Calculated properties

According to MS-B86bl, Ru-site Zr (ZrRu) in rutile RuO2 (25% Zr) has an electronic density of states near the Fermi level (within about 0.4 eV) of 0.598 states/eV per atom.
According to HSE06, a neutral vacant Ga site (VGa) (site 6 of 7) in Ga7P2As2Sb3 (Cm) (42-atom cell, from the pure elements) (remark: doubtful: it includes the strain energy of another functional's geometry) has a formation energy E_f of 2.4 eV.
According to r2SCAN, ZrRh3Zn2 (P-3m1) has an electronic density of states near the Fermi level (within about 0.4 eV) of 0.352 states/eV per atom.
At the LDA level, Pt substituting for Rh in Sr5RhAg2 (P-1) (1 in 4) (remark: doubtful: it includes the strain energy of another functional's geometry) shows a ΔE_sub of -1.2 eV.
At the PBEsol level, a (100) slab of YRh2GaSi (P4/nmm) (8.1 Å film) shows an electron work function of 4.1 eV.
At the LDA level, the (10-11) surface of Sc3Zr2N4 (R-3m) (11.0 Å film) shows an electron work function of 3.8 eV.
According to optPBE-vdW, the (100) surface of Ni4Zn (I4/m) (8.3 Å film) has a net spin moment of 0.3 μB/atom.
At the PET-OMat-S (machine-learned potential) level, a (0001) slab of IrPt3Ni3 (R-3) (8.6 Å film) shows a γ_surf of 1.7 J m⁻².